Relaxed structures from a DFT study of these cases:
- an O vacancy with added H near the interface of Al2O3 on In-terminated InP(001)
- an O vacancy near the interface of Al2O3 on In-terminated InP(001)

They can include metastable forms and reference structures, such as a clean host or a free molecule. Learned potentials proposed many of the starting structures, and made any amorphous part.

A periodic cell (Al58H3In56O97P48, charge -1), relaxed in r2SCAN:
262
Lattice="11.8136 0 0 0 11.8136 0 0.3338 0.4991 31.6408" pbc="T T T"
In 6.453 5.706 -0.002
In 0.503 0.132 0.07
In 8.985 3.043 0.137
O 7.888 10.847 0.103
In 2.753 3.299 0.213
In 11.505 6.283 0.156
In 6.06 0.039 0.418
In 8.92 9.224 0.895
In 2.934 9.083 1.003
P 4.509 4.755 1.531
P 7.404 1.78 1.688
P 10.279 4.643 1.685
P 1.536 1.716 1.817
P 1.35 7.403 1.831
P 7.306 7.486 1.753
P 10.637 10.779 1.847
P 4.546 10.643 2.032
In 5.886 3.28 3.13
In 8.957 0.308 3.189
In 11.813 3.2 3.182
In 3.057 6.071 3.208
In 8.841 6.095 3.242
In 0.039 9.108 3.3
In 2.968 0.334 3.383
In 5.972 8.992 3.361
P 4.534 1.788 4.731
P 10.353 1.778 4.733
P 1.536 4.627 4.675
P 7.37 4.645 4.722
P 10.354 7.585 4.699
P 7.496 10.577 4.67
P 4.411 7.587 4.766
P 1.542 10.558 4.775
In 5.994 0.234 6.164
In 11.829 0.25 6.178
In 2.997 3.197 6.211
In 8.87 3.21 6.221
In 0.066 6.13 6.161
In 5.934 6.13 6.219
In 8.922 9.095 6.192
In 2.994 9.101 6.265
P 1.51 1.709 7.65
P 7.425 1.707 7.689
P 4.46 4.667 7.692
P 10.384 4.681 7.656
P 1.503 7.608 7.684
P 7.42 7.635 7.653
P 4.5 10.598 7.666
P 10.379 10.577 7.668
In 2.99 0.248 9.141
In 11.846 3.179 9.138
In 8.912 6.169 9.133
In 8.91 0.234 9.167
In 5.944 3.193 9.165
In 2.989 6.143 9.167
In 5.956 9.107 9.152
In 11.843 9.098 9.16
P 4.451 1.726 10.619
P 10.389 1.71 10.634
P 1.495 4.667 10.606
P 7.437 4.695 10.602
P 4.487 7.613 10.617
P 10.377 7.618 10.634
P 1.496 10.599 10.61
P 7.429 10.57 10.626
In 2.971 9.094 12.046
In 5.962 0.269 12.086
In 2.964 3.203 12.094
In 8.92 3.229 12.088
In 11.843 6.118 12.121
In 5.981 6.16 12.126
In 8.902 9.095 12.116
In 11.84 0.227 12.163
P 7.43 1.776 13.527
P 4.472 4.666 13.55
P 1.501 7.639 13.534
P 4.462 10.562 13.476
P 1.485 1.777 13.586
P 10.392 4.644 13.626
P 7.482 7.599 13.63
P 10.319 10.569 13.614
In 2.972 12.023 14.939
In 5.938 3.189 15.047
In 3.004 6.181 14.979
In 5.989 9.188 14.981
In 8.925 0.383 15.078
In 11.799 9.039 15.072
In 11.788 3.14 15.202
In 8.935 6.078 15.161
P 4.585 1.522 16.436
P 4.607 7.591 16.438
P 1.349 10.722 16.369
P 1.535 4.782 16.494
P 7.289 10.797 16.461
P 7.421 4.575 16.631
P 10.465 1.556 16.706
P 10.467 7.477 16.707
In 2.913 9.115 17.394
In 3.186 3.217 17.601
In 8.841 9.175 17.58
In 6.345 6.457 17.956
In 8.869 2.929 18.106
In 6.007 0.383 18.421
In 0.404 6.17 18.402
O 1.498 7.91 18.371
In 0.681 0.456 18.598
O 7.29 8.147 18.606
H 1.906 2.633 18.729
O 7.744 1.392 19.148
O 4.601 3.341 19.137
H 9.54 4.027 19.275
O 2.616 10.141 19.3
O 8.6 10.259 19.419
O 4.252 0.688 19.743
O 3.376 5.945 19.659
Al 1.242 8.979 19.727
O 5.582 10.255 19.813
O 0.617 4.576 19.862
O 11.304 9.239 19.895
Al 7.098 9.325 19.929
Al 4.639 4.833 20.009
O 6.084 5.862 19.981
Al 1.104 2.917 20.191
Al 3.922 10.839 20.305
Al 10.096 10.638 20.389
O 11.632 11.561 20.49
O 11.693 6.92 20.636
Al 4.369 2.23 20.721
Al 7.924 1.396 20.954
O 11.411 2.428 20.99
O 6.219 2.157 21.144
Al 3.036 6.787 21.112
O 2.211 8.309 21.084
O 2.574 2.907 21.18
O 9.484 0.473 21.379
Al 0.395 5.46 21.365
O 7.116 8.261 21.403
Al 10.911 8.307 21.48
O 4.721 4.003 21.589
Al 6.168 6.736 21.551
O 8.488 3.057 21.7
O 9.554 9.553 21.674
Al 11.345 0.783 21.923
O 3.146 10.632 21.992
Al 10.226 3.222 22.095
Al 6.674 3.665 22.128
O 2.065 5.609 22.096
O 4.487 6.895 22.128
O 7.246 11.931 22.151
O 4.228 1.175 22.343
O 10.883 4.851 22.387
O 1.224 0.9 22.621
Al 3.034 4.054 22.563
O 6.871 5.438 22.558
O 9.8 7.356 22.622
Al 2.105 9.241 22.608
Al 8.427 8.571 22.697
O 0.281 9.058 22.654
Al 5.904 1.068 22.808
Al 8.883 11.521 23.038
Al 2.832 12.115 23.009
O 10.936 2.263 23.422
O 10.763 11.495 23.363
O 6.43 2.681 23.584
Al 10.194 5.985 23.622
O 1.583 3.709 23.758
O 2.823 8.076 23.774
O 4.096 4.729 23.868
O 8.472 9.981 23.889
Al 1.031 2.029 23.995
Al 3.773 6.546 23.956
O 7.558 7.695 24.033
Al 11.711 10.194 23.986
O 8.729 1.135 24.168
O 1.726 10.3 24.243
Al 7.179 6.005 24.251
O 8.879 5.176 24.446
O 6.066 0.435 24.598
O 2.77 1.197 24.574
O 11.66 6.334 24.586
Al 7.232 1.749 24.824
Al 1.134 5.085 24.86
O 5.261 6.832 24.857
Al 10.238 1.594 25.069
Al 2.344 8.94 25.245
Al 8.119 8.94 25.305
O 12.027 1.455 25.44
Al 4.987 4.53 25.378
O 6.726 4.754 25.425
O 2.563 5.938 25.387
O 10.944 9.523 25.421
O 6.31 9.554 25.594
O 9.385 7.571 25.772
Al 8.459 4.113 25.898
Al 11.309 7.734 25.871
O 10.143 3.289 25.969
Al 3.668 1.366 26.082
O 4.579 2.94 26.132
Al 5.36 8.149 26.05
Al 6.041 11.23 26.056
O 7.741 2.498 26.279
O 0.998 4.258 26.444
O 1.195 8.283 26.387
O 3.68 8.728 26.36
O 9.689 0.445 26.48
O 4.533 11.78 26.768
O 8.544 9.71 26.91
Al 10.225 10.498 26.879
Al 0.724 0.954 27.006
O 4.464 5.302 27.006
Al 2.583 5.065 27.137
Al 11.369 3.557 27.224
O 11.053 6.504 27.195
Al 9.289 6.623 27.246
O 6.525 7.442 27.245
O 12.033 11.15 27.229
O 2.364 1.414 27.324
O 8.612 5.026 27.444
O 6.905 12.066 27.407
Al 8.39 1.273 27.587
Al 2.558 8.061 27.744
Al 4.787 3.621 27.888
O 11.509 1.972 28.052
O 1.894 6.397 28.112
Al 5.523 6.305 28.259
Al 7.627 8.842 28.262
O 3.046 3.772 28.371
O 10.781 9.409 28.419
O 4.121 7.523 28.538
Al 5.358 12.135 28.533
O 4.864 2.048 28.62
O 6.131 4.605 28.642
Al 12.052 6.105 28.552
O 6.06 9.672 28.635
O 8.811 7.456 28.669
O 8.555 2.656 28.776
O 11.639 4.403 28.81
Al 0.382 10.347 28.766
Al 3.048 1.901 28.949
Al 7.861 4.233 28.907
O 1.973 9.504 28.854
O 9.195 12.101 29.028
Al 10.635 1.206 29.42
O 3.665 11.928 29.354
Al 5.141 8.535 29.568
Al 9.99 8.383 29.678
O 11.443 7.088 29.8
O 8.451 9.526 29.775
O 6.094 7.075 29.923
O 11.778 11.696 29.892
Al 2.994 10.483 29.973
Al 8.024 11.196 29.991
O 6.428 12.015 30.013
O 1.725 2.142 30.151
Al 0.549 3.478 30.166
O 8.11 4.827 30.608
O 10.9 2.465 30.73
O 4.143 9.351 30.715
H 4.278 2.976 30.87
O 1.266 4.732 31.179
O 10.372 8.438 31.427
O 2.091 10.822 31.435

A periodic cell (Al58H3In56O97P48, net moment 1 μB), relaxed in r2SCAN:
262
Lattice="11.8136 0 0 0 11.8136 0 0.3338 0.4991 31.6408" pbc="T T T"
In 6.44 5.733 0.004
In 0.502 0.143 0.086
In 8.969 3.067 0.148
O 7.887 10.863 0.118
In 2.752 3.317 0.228
In 11.499 6.298 0.165
In 6.054 0.043 0.438
In 8.911 9.233 0.912
In 2.924 9.082 0.998
P 4.519 4.751 1.541
P 7.41 1.777 1.7
P 10.286 4.642 1.692
P 1.548 1.713 1.823
P 1.356 7.395 1.837
P 7.309 7.484 1.766
P 10.645 10.772 1.857
P 4.546 10.623 2.037
In 5.892 3.268 3.14
In 8.963 0.297 3.198
In 11.814 3.184 3.187
In 3.061 6.056 3.216
In 8.843 6.081 3.248
In 0.042 9.092 3.307
In 2.972 0.314 3.387
In 5.969 8.974 3.374
P 10.375 1.747 4.746
P 4.55 1.754 4.732
P 1.554 4.591 4.679
P 7.387 4.617 4.731
P 10.367 7.555 4.704
P 7.512 10.545 4.673
P 4.425 7.552 4.782
P 1.557 10.527 4.781
In 6.008 0.194 6.162
In 11.847 0.208 6.189
In 3.01 3.148 6.213
In 8.884 3.173 6.224
In 0.079 6.09 6.154
In 5.95 6.09 6.23
In 8.932 9.056 6.196
In 3.001 9.061 6.27
P 1.546 1.647 7.669
P 7.451 1.653 7.689
P 4.486 4.604 7.694
P 10.415 4.63 7.656
P 1.518 7.552 7.687
P 7.448 7.581 7.668
P 4.524 10.544 7.665
P 10.404 10.52 7.676
In 11.869 3.119 9.133
In 8.948 6.108 9.135
In 3.025 0.172 9.156
In 8.935 0.177 9.161
In 5.968 3.125 9.165
In 3.004 6.071 9.151
In 5.968 9.047 9.151
In 11.852 9.025 9.165
P 4.5 1.643 10.638
P 10.426 1.64 10.633
P 1.531 4.588 10.611
P 7.487 4.609 10.596
P 4.508 7.523 10.603
P 1.534 10.496 10.618
P 7.455 10.506 10.618
P 10.408 7.538 10.665
In 6.02 0.192 12.106
In 2.995 3.113 12.089
In 8.957 3.145 12.093
In 11.881 6.017 12.133
In 6.024 6.077 12.084
In 2.977 8.954 12.051
In 8.898 9.019 12.11
In 11.883 11.957 12.133
P 4.498 10.434 13.431
P 4.559 4.552 13.518
P 1.524 1.675 13.594
P 7.509 1.68 13.572
P 10.416 4.562 13.65
P 1.543 7.494 13.601
P 7.47 7.518 13.62
P 10.353 10.493 13.574
In 3.038 11.891 14.88
In 3.117 6.014 14.98
In 11.678 8.849 15.024
In 5.984 9.091 14.989
In 8.999 0.252 15.11
In 5.995 3.109 15.065
In 11.746 2.98 15.184
In 8.978 6.065 15.151
P 1.391 10.504 16.226
P 4.762 1.265 16.37
P 1.824 4.308 16.428
P 4.582 7.507 16.506
P 7.333 10.675 16.451
P 7.49 4.499 16.619
P 10.521 7.354 16.726
P 10.552 1.414 16.784
In 2.894 9.032 17.525
In 8.884 9.048 17.536
In 3.059 2.423 17.721
In 6.409 6.377 17.913
In 8.95 2.871 18.1
In 1.481 5.713 18.382
O 1.424 7.756 18.407
In 0.994 11.809 18.435
In 6.109 12.07 18.416
O 7.304 8.077 18.606
H 1.401 2.352 18.975
O 7.748 1.385 19.146
O 4.308 3.3 19.159
O 2.608 10.301 19.197
H 9.563 3.949 19.306
O 8.561 10.249 19.355
O 4.248 0.729 19.738
O 3.25 5.958 19.69
O 5.579 10.262 19.778
O 5.97 5.852 19.938
Al 0.867 8.442 19.892
Al 7.093 9.3 19.877
O 0.647 4.716 20.029
Al 4.545 4.8 19.974
O 11.175 9.324 19.965
O 11.601 11.773 20.17
Al 10.018 10.75 20.295
Al 3.91 10.879 20.271
Al 1.041 3.046 20.4
Al 4.354 2.243 20.767
Al 7.92 1.463 20.942
O 11.803 7.186 20.891
O 2.273 8.386 21.024
O 6.209 2.223 21.124
O 11.34 2.526 21.067
Al 3.057 6.852 21.193
O 9.509 0.524 21.294
O 2.545 2.956 21.287
O 7.098 8.274 21.379
Al 0.376 5.634 21.498
Al 6.161 6.733 21.509
O 4.689 4.053 21.582
Al 10.803 8.516 21.641
O 8.472 3.107 21.727
O 9.45 9.752 21.713
Al 11.344 0.823 21.791
O 3.136 10.704 21.952
Al 6.669 3.704 22.138
O 4.513 6.938 22.127
O 7.269 11.991 22.122
Al 10.185 3.328 22.19
O 2.081 5.706 22.179
O 4.236 1.198 22.354
O 10.813 4.995 22.407
O 1.191 0.961 22.571
Al 3.025 4.107 22.626
O 6.866 5.478 22.552
Al 2.118 9.325 22.564
O 9.742 7.506 22.677
Al 8.325 8.672 22.723
O 0.297 9.223 22.661
Al 5.913 1.089 22.816
Al 8.914 11.529 22.987
Al 2.805 12.166 23.015
O 10.795 11.565 23.249
O 10.921 2.417 23.514
O 6.428 2.706 23.582
Al 10.134 6.121 23.685
O 2.816 8.148 23.742
O 1.547 3.782 23.772
O 4.102 4.777 23.893
O 8.44 10.053 23.923
Al 0.968 2.094 23.98
Al 3.742 6.594 24.008
Al 11.762 10.351 24.016
O 8.761 1.155 24.135
O 7.52 7.76 24.054
O 1.785 10.418 24.23
Al 7.111 6.071 24.265
O 8.842 5.25 24.462
O 6.089 0.456 24.581
O 2.737 1.287 24.55
O 11.653 6.427 24.577
Al 7.265 1.765 24.8
Al 1.101 5.155 24.882
O 5.254 6.895 24.855
Al 10.217 1.677 25.104
Al 2.363 9.025 25.224
Al 8.108 9.001 25.329
O 12.008 1.437 25.424
Al 4.98 4.531 25.397
O 6.704 4.792 25.426
O 2.541 6.006 25.382
O 10.956 9.629 25.406
O 6.308 9.607 25.614
O 9.407 7.635 25.747
Al 8.439 4.168 25.907
Al 11.32 7.83 25.877
O 10.137 3.359 26
Al 3.636 1.408 26.075
O 4.565 2.962 26.144
Al 5.365 8.201 26.067
Al 6.03 11.282 26.06
O 7.752 2.533 26.248
O 3.685 8.785 26.341
O 1.205 8.368 26.358
O 9.67 0.504 26.49
O 0.985 4.315 26.455
O 4.513 11.828 26.747
O 8.551 9.757 26.923
Al 10.22 10.565 26.896
Al 0.708 1.003 27.012
O 4.45 5.334 26.996
Al 2.576 5.11 27.151
O 11.063 6.575 27.188
Al 9.295 6.68 27.233
O 6.541 7.473 27.233
O 12.018 11.203 27.249
O 2.347 1.461 27.324
Al 11.356 3.62 27.255
O 8.601 5.089 27.443
O 6.886 12.12 27.41
Al 8.374 1.323 27.598
Al 2.562 8.119 27.728
Al 4.772 3.658 27.904
O 11.497 2.023 28.054
O 1.891 6.46 28.096
Al 5.528 6.344 28.25
Al 7.636 8.886 28.276
O 3.032 3.817 28.376
O 10.784 9.445 28.418
O 4.133 7.57 28.503
Al 5.353 12.181 28.546
O 4.851 2.088 28.633
O 6.123 4.645 28.633
Al 12.053 6.164 28.553
O 6.064 9.702 28.631
O 8.82 7.501 28.663
O 8.527 2.709 28.761
O 11.638 4.463 28.827
O 1.976 9.546 28.841
Al 0.382 10.385 28.777
Al 7.853 4.288 28.913
Al 3.034 1.936 28.958
O 9.188 12.151 29.037
O 3.658 11.96 29.349
Al 10.639 1.242 29.429
Al 5.143 8.566 29.563
Al 9.996 8.42 29.686
O 11.459 7.143 29.806
O 8.46 9.567 29.778
O 6.087 7.102 29.918
O 11.772 11.728 29.903
Al 2.996 10.513 29.974
Al 8.029 11.235 30.006
O 6.426 12.045 30.023
O 1.706 2.171 30.149
Al 0.541 3.517 30.182
O 8.101 4.861 30.614
O 10.886 2.507 30.727
O 4.139 9.373 30.707
H 4.254 3.001 30.854
O 1.269 4.761 31.196
O 10.356 8.447 31.439
O 2.087 10.833 31.433

A periodic cell (Al58H3In56O97P48, charge +1), relaxed in r2SCAN:
262
Lattice="11.8136 0 0 0 11.8136 0 0.3338 0.4991 31.6408" pbc="T T T"
In 6.447 5.721 0
In 0.503 0.134 0.074
O 7.906 10.862 0.114
In 8.98 3.064 0.155
In 2.754 3.321 0.225
In 11.506 6.299 0.168
In 6.072 0.04 0.436
In 8.929 9.234 0.917
In 2.931 9.083 0.998
P 4.522 4.755 1.543
P 7.416 1.78 1.704
P 10.292 4.647 1.696
P 1.55 1.715 1.816
P 1.36 7.401 1.845
P 7.316 7.488 1.759
P 10.654 10.783 1.863
P 4.552 10.631 2.033
In 5.901 3.279 3.14
In 8.974 0.31 3.203
In 11.827 3.194 3.185
In 3.073 6.069 3.218
In 8.85 6.093 3.247
In 0.054 9.107 3.311
In 2.981 0.329 3.381
In 5.979 8.985 3.366
P 4.554 1.773 4.736
P 1.56 4.61 4.682
P 7.392 4.636 4.736
P 10.371 7.576 4.708
P 7.516 10.563 4.676
P 10.382 1.768 4.753
P 4.433 7.573 4.786
P 1.564 10.552 4.788
In 0.089 6.117 6.15
In 6.017 0.22 6.16
In 11.858 0.237 6.193
In 3.022 3.177 6.211
In 8.895 3.201 6.225
In 5.96 6.117 6.231
In 8.94 9.082 6.195
In 3.014 9.091 6.269
P 1.552 1.689 7.678
P 7.455 1.685 7.694
P 4.491 4.638 7.704
P 10.421 4.666 7.664
P 1.524 7.586 7.69
P 7.455 7.614 7.677
P 4.532 10.579 7.675
P 10.407 10.552 7.682
In 11.884 3.17 9.136
In 3.014 6.118 9.15
In 8.961 6.149 9.138
In 3.037 0.219 9.153
In 8.941 0.214 9.16
In 5.979 3.163 9.164
In 5.981 9.087 9.153
In 11.86 9.06 9.161
P 10.434 1.686 10.63
P 1.531 4.657 10.632
P 7.494 4.654 10.604
P 4.513 7.573 10.616
P 1.538 10.546 10.613
P 7.464 10.546 10.635
P 4.507 1.691 10.654
P 10.413 7.585 10.683
In 2.987 9.023 12.041
In 6.025 0.233 12.109
In 3.008 3.183 12.079
In 8.981 3.2 12.08
In 6.04 6.134 12.082
In 8.91 9.067 12.127
In 11.884 12 12.118
In 11.89 6.09 12.161
P 4.565 4.619 13.531
P 4.496 10.489 13.46
P 1.521 1.737 13.578
P 7.55 1.714 13.563
P 1.532 7.618 13.631
P 7.477 7.569 13.642
P 10.362 10.558 13.599
P 10.423 4.612 13.671
In 3.144 6.152 14.944
In 3.042 11.99 14.862
In 6.06 3.166 15.009
In 5.994 9.144 15.005
In 9.002 0.293 15.143
In 11.676 8.96 15.09
In 11.716 2.974 15.164
In 8.991 6.124 15.17
P 4.821 1.292 16.343
P 1.407 10.669 16.316
P 1.763 4.455 16.364
P 4.582 7.584 16.541
P 7.335 10.72 16.485
P 7.499 4.54 16.631
P 10.552 1.459 16.838
P 10.533 7.417 16.753
In 3.382 2.886 17.418
In 2.909 9.129 17.563
In 8.881 9.086 17.579
In 6.405 6.406 17.929
In 8.935 2.919 18.148
In 1.499 5.771 18.389
O 1.44 7.815 18.385
In 6.12 12.081 18.46
O 7.312 8.094 18.623
In 0.856 11.753 18.56
H 1.465 1.901 18.948
O 4.387 3.366 19.129
O 7.769 1.396 19.167
O 2.577 10.42 19.224
H 9.539 4.014 19.343
O 8.532 10.268 19.4
O 4.324 0.735 19.734
O 3.253 5.983 19.68
O 5.55 10.23 19.788
O 0.685 4.594 19.933
Al 0.839 8.411 19.89
Al 7.073 9.295 19.909
Al 4.558 4.844 20.005
O 5.979 5.88 19.952
O 11.146 9.285 19.954
Al 1.058 2.905 20.314
Al 3.923 10.905 20.299
O 11.565 11.716 20.28
Al 9.988 10.722 20.362
Al 4.37 2.246 20.752
O 11.8 7.105 20.828
Al 7.91 1.443 20.967
O 11.341 2.476 21.003
O 2.253 8.385 21.005
O 6.213 2.234 21.127
O 2.553 2.905 21.207
Al 3.035 6.851 21.204
O 9.483 0.499 21.353
Al 0.38 5.532 21.413
O 7.085 8.267 21.401
Al 6.158 6.732 21.537
O 4.657 4.036 21.573
Al 10.789 8.443 21.627
O 8.476 3.085 21.73
O 9.451 9.689 21.731
Al 11.307 0.829 21.9
O 3.147 10.68 21.967
Al 10.195 3.285 22.142
O 2.06 5.648 22.117
O 4.497 6.906 22.125
O 7.235 11.967 22.127
Al 6.694 3.683 22.157
O 4.227 1.191 22.343
O 10.829 4.937 22.366
O 1.2 0.929 22.575
Al 3.014 4.073 22.595
O 6.855 5.454 22.555
O 0.277 9.163 22.643
Al 2.103 9.305 22.566
O 9.729 7.436 22.653
Al 8.326 8.633 22.739
Al 5.894 1.07 22.837
Al 8.878 11.51 23.028
Al 2.813 12.14 23.015
O 10.769 11.514 23.3
O 10.925 2.302 23.428
O 6.418 2.684 23.592
O 1.542 3.741 23.743
Al 10.141 6.056 23.659
O 2.797 8.099 23.719
O 4.085 4.74 23.883
O 8.421 10.02 23.933
Al 1.005 2.049 23.993
Al 3.739 6.557 24.019
Al 11.737 10.277 24.018
O 8.732 1.144 24.143
O 7.518 7.724 24.056
O 1.759 10.359 24.218
Al 7.111 6.04 24.274
O 8.839 5.204 24.439
O 6.069 0.432 24.59
O 2.74 1.247 24.555
O 11.64 6.375 24.567
Al 7.239 1.745 24.828
Al 1.1 5.117 24.87
O 5.254 6.863 24.851
Al 10.213 1.628 25.092
Al 2.345 8.967 25.214
Al 8.096 8.961 25.343
O 12.005 1.43 25.42
Al 4.975 4.489 25.388
O 6.702 4.756 25.422
O 2.533 5.977 25.371
O 10.936 9.57 25.409
O 6.297 9.57 25.612
O 9.386 7.592 25.758
Al 8.444 4.135 25.899
Al 11.302 7.778 25.879
O 10.144 3.325 25.956
Al 3.636 1.368 26.088
O 4.569 2.92 26.135
Al 5.354 8.166 26.072
Al 6.021 11.242 26.067
O 7.749 2.511 26.266
O 3.669 8.743 26.326
O 0.987 4.273 26.437
O 1.189 8.32 26.351
O 9.664 0.466 26.474
O 4.504 11.784 26.753
O 8.539 9.725 26.929
Al 10.21 10.527 26.9
Al 0.696 0.973 27.011
O 4.445 5.297 26.985
Al 11.351 3.59 27.237
Al 2.571 5.074 27.15
O 11.053 6.531 27.189
Al 9.285 6.644 27.247
O 6.54 7.437 27.228
O 12.01 11.169 27.233
O 2.337 1.426 27.323
O 8.608 5.046 27.439
O 6.881 12.092 27.403
Al 8.374 1.286 27.599
Al 2.551 8.086 27.725
Al 4.772 3.623 27.899
O 11.478 1.995 28.04
O 1.883 6.426 28.092
Al 5.526 6.31 28.247
Al 7.627 8.855 28.284
O 3.03 3.782 28.367
O 10.775 9.42 28.418
O 4.128 7.539 28.489
O 4.846 2.053 28.626
O 6.125 4.61 28.623
Al 12.046 6.133 28.558
O 6.05 9.672 28.621
Al 5.349 12.144 28.551
O 8.812 7.471 28.673
O 8.546 2.672 28.766
O 11.641 4.428 28.812
O 1.965 9.518 28.833
Al 0.372 10.365 28.773
Al 7.855 4.248 28.913
Al 3.029 1.905 28.957
O 9.189 12.112 29.021
O 3.653 11.932 29.35
Al 10.624 1.23 29.427
Al 5.13 8.537 29.557
Al 9.99 8.397 29.69
O 11.442 7.109 29.807
O 8.446 9.537 29.784
O 6.08 7.075 29.91
O 11.767 11.716 29.891
Al 2.984 10.484 29.969
Al 8.032 11.21 30.007
O 6.428 12.015 30.022
O 1.703 2.15 30.146
Al 0.542 3.499 30.179
O 8.101 4.837 30.609
O 10.886 2.492 30.727
O 4.126 9.342 30.701
H 4.255 3.019 30.841
O 1.267 4.752 31.184
O 10.376 8.455 31.436
O 2.078 10.816 31.428
